- tetragonal Ba₂CoAgC (P4/mmm): PBEsol theoretical energy gap 0.0 eV